DFT results

## BaSr7Ti8O24 (Pm-3m)
DFT (r2SCAN) results
formation energy: -3.4 eV per atom

## Ir$_2$Si (Pnma, orthorhombic)
DFT (r2SCAN) results
magnetic moment: 0.0 μB per atom

## film of monoclinic La$_2$SiO$_5$(100) on rhombohedral BaSiF$_6$(10-10)
r2SCAN+rVV10 results
work of separation: 0.576 J/m²
shortest distance across: 2.62 Å
interface dipole: -1.07 eV

## film of rhombohedral CuRhO$_2$(01-12) on tetragonal ZnAl$_2$Te$_4$(001), fit 3
r2SCAN+rVV10 results
work of separation: 1.08 J/m²
shortest distance across: 1.78 Å
interface dipole: -0.402 eV

## niobium disilicide (0001) (P6_222)/rubidium hexachloroplatinate (111) (Fm-3m)
r2SCAN+rVV10 results
shortest distance across: 2.35 Å
interface dipole: -1.83 eV

## film of cubic YSe(100) on cubic GaP(100)
r2SCAN+rVV10 results
shortest distance across: 2.68 Å
interface dipole: -1.42 eV

## BiOCl monolayer in contact with Pt(111)
r2SCAN+rVV10 with HSE06 band edges results
remark: this method failed a lab check: a barrier's change between two contacts, against spectra
hole barrier: 2.98 eV

## I-4 BAsO4(100) on F-43m InSb(100), fit 2
r2SCAN+rVV10 with HSE06 band edges results
valence offset (film less substrate): -5.44 eV
conduction offset (film less substrate): 1.21 eV

## film of rhombohedral Pt$_2$Te$_3$(0001) on orthorhombic W$_2$C(101)
r2SCAN+rVV10 results
work of separation: 1.99 J/m²
shortest distance across: 2.62 Å
contact potential: 0.431 eV

## BaTiO$_3$/K$_{0.5}$Na$_{0.5}$NbO$_3$ heterojunction, (001) orientation, at the in-plane lattice constant of SrTiO$_3$
a dielectric-dependent hybrid with spin–orbit coupling results
remark: this method failed a lab check: barrier for electrons
electron barrier from the first layer into the second: -0.428 eV

## rhombohedral Fe$_2$O$_3$(0001)/tetragonal TeO$_2$(101)
r2SCAN+rVV10 with HSE06 band edges results
valence offset (film less substrate): 1.04 eV
conduction offset (film less substrate): 0.354 eV

## P4/mmm MnPd(101) on Cmc21 Si2N2O(110)
r2SCAN+rVV10 with HSE06 band edges results
remark: this method failed a lab check: a barrier's change between two metals on one substrate
electron barrier: 4.05 eV
hole barrier: 2.60 eV